{"formula": "Ti₅InGa₂", "sg": "I4/mcm, tetragonal", "xc": "DFT (r2SCAN)", "remark": "With all its spins parallel, the crystal lies 5.2 meV per spin above this order in r2SCAN, which is far more than in the model. So its spins don't follow the model, and none of these values can be relied on", "paramagnetic Curie–Weiss temperature [K]": 438}
{"formula": "NbCoSn", "sg": "F-43m", "xc": "GW (G0W0@r²SCAN)", "quasi-particle pole strength at the valence band top": 0.69, "theoretical band-gap energy (incl. SOC) [eV]": 1.14, "theoretical SOC-corrected minimum direct gap [eV]": 1.57}
{"formula": "La₂Mg₄IrAu", "sg": "Amm2, orthorhombic", "case": "Au-197 Mossbauer data", "xc": "DFT (r2SCAN)", "quadrupole splitting ΔEQ of Au [mm/s]": 3.03, "zz component of the Au electric-field-gradient tensor in its principal axis system [×10²¹ V/m²]": 27.0, "EFG asymmetry parameter η at the Au site": 0.60}
{"formula": "Na₂BSO₄F₃", "sg": "P1̄, triclinic", "case": "at a temperature of 300 K", "xc": "DFT (r2SCAN)", "four-phonon share of heat-carrying phonon scattering in per cent": 16, "100 × κC/(κP + κC)": 31}